{"compound": "ordered Al0.75Ga0.25H3", "space_group": "R-3m", "method": "LDA (VWN)", "remark": "doubtful: it includes the strain energy of another functional's geometry", "energy of mixing from AlH3 and GaH3 in the Fd-3m structure [meV/atom]": 10.01}